Computed values

DD-PBE0 on HSE06 geometries predicts that the Ru(Al) defect in aluminum nitride (charge 0, spin 1/2, about C1 symmetry, nucleus: Al with 4 N at 1.88 to 1.91 Å, 3.21 Å from the atom with the most spin) (remark: the isotropic part lacks core polarization) has a ²⁷Al Fermi contact coupling A_iso of 10.3 MHz and a ²⁷Al anisotropic hyperfine constant b (A∥ = a + 2b) of 0.76 MHz.